DFT results

PBEsol ΔSCF on r2SCAN+rVV10 geometries run on clean amorphous InGaZnO4 surface, surface Ga atom (bonded to 3 O, and to N of the adsorbate; 1.9 Å below the adsorbate-free surface's top heavy atom) beside reacted ZrCp(NMe2)3 (split into C9H17N2Zr (on O and Zn) and C2H6N (on Ga)), coverage 0.86 per nm² (remark: its lab check passed, but had no case like this; one small patch, and a learned potential made the glass; its calibration, in a metal, may not carry over; other products may be lower) finished: binding energy Eb of the gallium 2p3/2 level with respect to the vacuum level of the surface without adsorbates (calibrated to one measured line) = 1122.57 eV
HSE06 ΔSCF on r2SCAN+rVV10 geometries run on GaN(0001), with H on three in four of the top Ga atoms, surface Ga atom (bonded to 3 N; 0.5 Å below the surface's top heavy atom; one of 3 alike) (remark: its lab check passed, but had no case like this; the slab has an unscreened polarization field; its calibration, in a metal, may not carry over) finished: Ga 2p3/2 XPS binding energy on the vacuum scale with single-line experimental calibration = 1123.57 eV